We ran r²SCAN with spin-orbit coupling on Bi2Au3Cs3 [R-3m] (temperature: 300, doping: 20) and found that its conductivity mass with 10²⁰ electrons per cm³ at 300 K is 0.75 mₑ, its peak power factor with electrons at 300 K for 10 fs is 12.9 μW/(cm K²), its peak power factor with electrons at 300 K for 10 fs along the best axis is 24.4 μW/(cm K²), its conductivity mass with 10²⁰ holes per cm³ at 300 K is 0.86 mₑ, its peak power factor with holes at 300 K for 10 fs is 16.6 μW/(cm K²) and its peak power factor with holes at 300 K for 10 fs along the best axis is 20.7 μW/(cm K²).